DFT results

formula  space group  functional  optical dielectric constant calculated with r2SCAN
Ca₂Mg₂CuP₃  #194  DFT-r2SCAN  8.54
NaBiCl₆  #148  DFT-r2SCAN  4.43
GeI₂  #148  DFT-r2SCAN  7.35
RbTlO₂  #166  DFT-r2SCAN  4.69
TaO₂Cl  #63  DFT-r2SCAN  4.72
HgZnO2  P63/mmc  DFT-r2SCAN  6.23
LaYAl₂O₆  #11  DFT-r2SCAN  4.12
Sr₂AlSbO₆  #225  DFT-r2SCAN  3.64